Lead on the copper site (PbCu) in orthorhombic CaLaCuSe2Te in Cmcm, no. 63 (1 of 6 replaced) was studied in DFT-HSE06 (remark: doubtful: it includes the strain energy of another functional's geometry), where its substitution energy equals 2.9 eV.
A neutral lead vacancy (VPb) in monoclinic PbTiO3 (PTO) in P2_1/m, no. 11 (30-atom simulation cell, with respect to the elemental phases) was studied in BEEF-vdW (remark: doubtful: it includes the strain energy of another functional's geometry), where its defect formation enthalpy ΔHf equals 4.3 eV.
Within DFT-r2SCAN, the orthorhombic SiGe (100) surface in Pnnm, no. 58 (H-terminated 11.1 Å slab) is found to have an ionization potential (IP) of 5.0 eV.
The (100) surface of YInV2O8 in I-4m2 (7.0 Å film) was studied in DFT-PBEsol, where its ionization potential (IP) equals 7.4 eV.
Within r2SCAN+rVV10, the monoclinic BaCoTe2O8 (100) surface in C2/m, no. 12 (slab thickness = 8.5 Å) is found to have a largest on-site spin moment of 1.920 μ_B.
the hexagonal V4ZnC2S (11-20) surface in P-6m2, no. 187 (slab thickness = 6.0 Å) was studied in N12, where its DOS near EF (about ±0.2 eV) equals 0.888 states/eV per atom.
Within DFT-HSE06, the rhombohedral CdSnAsSb (11-20) surface in R3m, no. 160 (slab thickness = 8.9 Å) is found to have a calculated direct band gap of 1.015 eV.
The (10-10) surface of Ti3MoRh2 in P-3m1 (11.3 Å film) was studied in PET-OMat-S (machine-learned potential), where its surface energy equals 2.3 J/m^2.
Zinc on the manganese site (ZnMn) in tetragonal MnGe2 in I4/mcm, no. 140 (1 of 8 replaced) was studied in DFT-r2SCAN (remark: doubtful: two programs disagree under PBEsol), where its M_tot per cell equals 13.62 μ_B.
monoclinic Ba2Pt2In in C2/c, no. 15 was studied in DFT-PBEsol, where its lowest ω_opt(Γ) (< 0 if imaginary) equals 52.08 cm-1.
Within MACE-MPA-0 (machine-learned potential), monoclinic Cs2SeTeS in Cc, no. 9 is found to have an atomic volume of 44 A^3/atom.
Within DFT-PBEsol, Hf4Ti2Al3C3 in C2/c is found to have a formation energy from the elements of -0.7 eV per atom.